DD-PBE0 on HSE06 geometries predicts that Cr incorporated on the Si sublattice in orthorhombic Si2N2O (space group Cmc2_1, no. 36) (charge +1, spin 1/2, about C1 symmetry, nucleus: Cr with 1 O at 1.70 Å and 3 N at 1.75 to 1.77 Å, part of the defect and with the most spin) (remark: not checked against measurements) has a ⁵³Cr quadrupolar coupling constant CQ of -20.8 MHz.